Calculated properties

When PaMnF6 (R-3) is calculated with r2SCAN+U, the sizes of spin moments (with spin-orbit coupling, Mn) is 4.27 μB, the sizes of spin moments (with spin-orbit coupling, Pa) is 0.77 μB and the net spin moment (with spin-orbit coupling) is 5.94 μB per formula unit.

We ran r²SCAN on Zn2Sc6CO (Fm-3m) and found that its interband ε2 (0.5 eV) is 26, its interband ε2 (0.75 eV) is 20, its interband ε2 (1 eV) is 18, its interband ε2 (1.25 eV) is 15, its interband ε2 (1.5 eV) is 13 and its interband ε2 (2 eV) is 15.

When Tl2YInBr6 (R3) is calculated with r2SCAN+rVV10, the hole mass (in the ab plane) is 1.1 m_e and the hole mass (along c) is 8.1 m_e.

When FeLi4SiO6 (C2) is calculated with r2SCAN+U, the electron density of states mass is 12 m_e, the effective density of conduction states at 300 K is 1e+21 per cm³, the distance to the next conduction band of its spin is 0.04 eV, the hole mass is 5.6 m_e, the hole density of states mass is 8.2 m_e and the effective density of valence states at 300 K is 5.8e+20 per cm³.

When bayerite Al(OH)3 (P21/c) is calculated with r2SCAN+rVV10, the gap slope with pressure is 112 meV/GPa, the calculated gap slope with log volume is -6.70 eV, the calculated least direct gap slope with log volume is -6.41 eV and the hydrostatic bulk modulus is 59.9 GPa. As measured, Al(OH)3 (phase not stated) has a bulk modulus of 49 GPa.

When Rb4O4Cl (P2/m) is calculated with r2SCAN+rVV10, the volume is 26.4 Å³ per atom.

We ran r²SCAN on Zn8Ag3Sr3 (Immm) and found that its nearest neighbours (Zn–Zn) is 2.65 Å, its nearest neighbours (Ag–Zn) is 2.67 Å and its nearest neighbours (Sr–Zn) is 3.16 Å.

When AgYCaGe (F-43m) is calculated with r²SCAN, the interband ε2 (3 eV) is 13 and the interband ε2 (5 eV) is 5.1.

When C14H10N2OS (Pc) is calculated with r2SCAN+rVV10, the mean Bader charge (C) is 0.17 e, the mean Bader charge (H) is 0.13 e, the mean Bader charge (O) is -1.22 e, the mean Bader charge (N) is -1.31 e and the mean Bader charge (S) is 0.23 e.

We ran r²SCAN on AgSbSe2 (I41/amd) and found that its unscreened plasma energy of free electrons is 2.02 eV, its least unscreened plasma energy over polarisations is 0.70 eV, its lowest plasmon is 16.38 eV, its sunlight absorbed by an opaque piece is 39 %, its daylight through a 10 nm film is 20 % and its width of hyperbolic range is 0.00 eV.

When PrLaGeCl2 (P3m1) is calculated with r2SCAN+rVV10, the nearest neighbours (Pr–Cl) is 2.93 Å, the nearest neighbours (La–Cl) is 2.94 Å and the nearest neighbours (Pr–Ge) is 3.03 Å.

When CsRb2AgF5 (Immm) is calculated with r²SCAN, the volume is 20.6 Å³ per atom.

When Au8NiMg2 (Immm) is calculated with r²SCAN, the electrons per atom (filled shells, Ni 3d) is 8.9, the band centre from the Fermi level (filled shells, Ni 3d) is -1.06 eV, the electrons per atom (filled shells, Au 5d) is 9.8 and the band centre from the Fermi level (filled shells, Au 5d) is -4.50 eV.

We ran r2SCAN+rVV10 on CoPt2Te6 (P-31m) and found that its interband ε2 (0.5 eV) is 15, its interband ε2 (0.75 eV) is 34, its interband ε2 (1 eV) is 30, its interband ε2 (1.25 eV) is 31, its interband ε2 (1.5 eV) is 32 and its interband ε2 (2 eV) is 24.

When Sr2ScPt4Zn3 (P-4m2) is calculated with r²SCAN, the quadrupole coupling size (Sc) is 9.88 MHz and the highest NQR line (Sc) is 2.12 MHz.

We ran r2SCAN+rVV10 on C12H12N4O4Zn (P-1) and found that its mean electron mass is 5.80 electron masses.

We ran r²SCAN on AlPd6Te (P4/mmm) and found that its interband ε2 (0.5 eV) is 50, its interband ε2 (0.75 eV) is 43, its interband ε2 (1 eV) is 35, its interband ε2 (1.25 eV) is 35, its interband ε2 (1.5 eV) is 36 and its interband ε2 (2 eV) is 31.

We ran r2SCAN+U shifted to the HSE06 gap on TaCrInO6 (P42nm) and found that its refractive index at long wavelengths is 2.39, its electronic permittivity is 5.73, its refractive index at 589 nm is 2.77, its birefringence at long wavelengths is 0.107, its birefringence at 589 nm is 0.255 and its onset of direct absorption at 1 per μm is 1.84 eV.

We ran r2SCAN+rVV10 on CeK2Cl8 (C2/m) and found that its hole mass (at 7° from the normal to the bc plane) is 3.8 m_e, its hole mass (along b) is 6.2 m_e and its hole mass (at 7° from c) is 16 m_e.

We ran r²SCAN on ruthenium-99 Mössbauer spectra of RuCuF6 (P-1) and found that its isomer shift against Ru metal (Ru) is -0.35 mm/s, its quadrupole coupling (Ru) is 0.99 mm/s, its field gradient Vzz (Ru) is 12.8 ×10²¹ V/m² and its field gradient's asymmetry (Ru) is 0.26.

When Ba2Zn7Ga (P-4m2) is calculated with r²SCAN, the resistivity times mean free path along worst axis is 29.1 ×10⁻¹⁶ Ω m².

When CsBaRhO3 (C2/m) is calculated with r²SCAN, the hole mass (along b) is 0.58 m_e.

When At4Cl (P1) is calculated with r2SCAN+rVV10, the density is 5.93 g/cm³ and the formation energy with spin-orbit coupling is -0.082 eV/atom.

We ran r²SCAN on Ga9Ni2Y3 (Immm) and found that its field gradient Vzz (Ni) is 1.03 ×10²¹ V/m², its field gradient's asymmetry (Ni) is 0.78, its quadrupole coupling size (Ni) is 4.02 MHz and its highest NQR line (Ni) is 2.20 MHz.